Computed values

1. Eu4OBr6 (P63mc), Eu migration by the vacancy mechanism, charge: 2, path: the easiest: r2SCAN+rVV10 on a learned potential's paths migration barrier 1.78 eV
2. cesium nickel fluoride (CsNiF3) (No. 166), (10-11) surface, terminated by CsF over Cs, from the bulk band edges: HSE electron affinity 0.25 eV
3. HfZrN2I2 (Pmm2): HSE calculated layer band gap 2.48 eV
4. beta-gallium nitride, Zn substitutional on Ga, in the growth that favours it most: r2SCAN with HSE06 band edges (remark: further charges may be stable) formation energy with Fermi level at valence band top (charge -1) 3.18 eV
5. CaMgGe2O6 (C2/c), (001) surface, ending in O over O, O and Ge: r²SCAN filled surface states above valence top 0.15 eV, empty surface states below conduction bottom 0.21 eV, tensile surface stress averaged over directions 1.9 N/m
6. Sc2Te1.125S1.875 (No. 70), random solid solution: r2SCAN+rVV10 volume 24.2 Å³/atom
7. BGO (bismuth germanate), (100) surface, terminated by half a plane of Bi over O (out of GeO4), half a plane of O, half a plane of Ge, 2 O, half a plane of O, 2 Bi, GeO3 (out of GeO4), half a plane of Bi and 2 O, from the bulk band edges: r²SCAN electron affinity 1.73 eV
8. Ba2Nd2Cu2Ti2O11 (P4/mmm), (112) surface, ending in Cu over O (out of TiO2), half a plane of Ba2O2, 2 O, TiO (out of TiO2) and Nd2O: r²SCAN surface energy 1.19 J/m2